Calculated properties

According to r²SCAN molecular dynamics, the recoil ejection of ZnCl2 from the surface of HCl-modified (6.9 nm⁻²) reconstructed a-InGaZnO4 surface with OH (one run with ZnCl2 recoiling as a unit at an initial 2.843 eV along the outward normal, bound to the surface by 2 Zn–Cl bonds, its Zn starting 2.13 Å below the uppermost atom, 1.16 nm² supercell at 0 K) (remark: may be off, as the trajectory didn't conserve energy well; a learned potential made the glass) has a ZnCl2 kinetic energy perpendicular to the surface at 343.3 fs of 0.34 eV.